DFT results

Q: What does HSE06 on r2SCAN+rVV10 geometries give for Sr-substituted polar orthorhombic Hf0.5Zr0.5O2 with Sr on 3.12% of cation sites and 1.56% of the O sites vacant to compensate it ((001) film, -2% epitaxial strain, one Zr16Hf15SrO63 SQS supercell) (remark: not checked against measurements)?
A: The calculated band gap (counting any defect levels) is 5.28 eV.

Q: What does r2SCAN+rVV10 give for a bilayer of H-WSTe (Te-W-S from the bottom) on H-WSTe (S-W-Te from the bottom) in AbA BcB stacking (stacking notation starts at the bottom, capitals mark anions) (remark: not checked against measurements)?
A: The calculated band gap is 1.20 eV.

Task: estimate the HSE06 on r2SCAN+rVV10 geometries result for polar o-Hf0.25Zr0.75O2 with 3.12% of the cations replaced by Si (fully relaxed, one Zr24Hf7SiO64 SQS, lowest unconstrained polarization switching pathway found for 32 f.u.).
Answer: calculated band gap (at the transition state) 5.71 eV

Q: What does HSE06 on r2SCAN+rVV10 geometries give for polar orthorhombic (Pca21) ZrO2 with In on 6.25% of the cation sites and compensating vacancies on 1.56% of the O sites ((111) film at +2% biaxial strain, one quasi-random Zr30In2O63 cell, lowest unconstrained path found for polarization reversal in 32 formula units)?
A: The calculated band gap (at the transition state) is 5.02 eV.

Q: What does DFT (LDA) give for a rock-salt SrO supercell with 1 of its 16 Sr atoms replaced by Ba (stress-free, space group Im-3m) (remark: not checked against measurements)?
A: The calculated band gap is 2.80 eV.

Q: What does HSE06 on r2SCAN+rVV10 geometries give for AlN in the flat-layer P6_3/mmc-type hexagonal structure (planarity imposed), with Ca on 16.7% and Zr on 16.7% of cation sites (epitaxially strained to the (0001) plane of the wurtzite phase at +3% biaxial strain, single Al32Ca8Zr8N48 SQS) (remark: this method missed its lab check)?
A: The calculated band gap (counting any defect levels) is 1.63 eV.

Q: What does HSE06 on r2SCAN+rVV10 geometries give for Pca2₁ ZrO2 with Sc on 6.25% and W on 3.12% of the cation sites (zero stress, single Zr29Sc2WO64 SQS, homogeneous polarization switching via Pbcm, O ions crossing the cation planes)?
A: The calculated band gap (at the transition state) is 3.95 eV.

Q: What does HSE06 on r2SCAN+rVV10 geometries give for charge-compensated Mg-doped Hf0.75Zr0.25O2, space group Pbcn (No. 60), 3.12% cation-site doping, 1.56% of O sites vacant (zero stress, one Hf23Zr8MgO63 special quasirandom structure (SQS)) (remark: not checked against measurements)?
A: The calculated band gap (counting any defect levels) is 5.52 eV.

Task: estimate the DFT-r2SCAN result for ZrO2 in the centrosymmetric, antipolar orthorhombic Pbca structure (polar-phase (101) in-plane lattice, ε∥ = +3%, this phase in its lowest-energy epitaxial orientation) (remark: not checked against measurements).
Answer: calculated band gap 4.14 eV

Task: estimate the HSE06 on r2SCAN+rVV10 geometries result for wurtzite AlN with 12.5% B and 12.5% La on the cation sublattice (zero stress, one Al36B6La6N48 special quasirandom structure (SQS)) (remark: this method missed its lab check).
Answer: calculated band gap (counting any defect levels) 3.50 eV

Q: What does DFT-HSE06 give for Pca21-phase Hf0.5Zr0.5O2 doped with 6.25% Gd and 3.12% Si (cation-site basis) and containing 1.56% compensating O vacancies (O-site basis) (zero stress, one Zr15Hf14Gd2SiO63 special quasirandom structure (SQS)) (remark: not checked against measurements; 4f levels left out)?
A: The calculated band gap (counting any defect levels) is 5.35 eV.

Task: estimate the HSE06 on r2SCAN+rVV10 geometries result for polar orthorhombic (Pca21) Hf0.5Zr0.5O2 with La on 12.5% of the cation sites and Mo on 6.25% of the cation sites (stress-free, one quasi-random Hf13Zr13La4Mo2O64 cell) (remark: not checked against measurements).
Answer: calculated band gap (counting any defect levels) 3.18 eV